Calculated properties

[PET-OMat-S (machine-learned potential)] WK2BrCl5 in I4mm (remark: doubtful: the cell and its end members may not have kept one structure): mixing energy relative to K2WCl6 and K2WBr6 in the Fm-3m structure = 1.634 meV/atom
[DFT (PBE)] WK2Br2Cl4 in I4/mmm (remark: doubtful: the cell and its end members may not have kept one structure): mixing energy relative to K2WCl6 and K2WBr6 in the Fm-3m structure = 1.646 meV/atom
[SevenNet-l3i5 (machine-learned potential)] WK2Br5Cl in I4mm (remark: doubtful: the cell and its end members may not have kept one structure): mixing energy relative to K2WCl6 and K2WBr6 in the Fm-3m structure = 3.206 meV/atom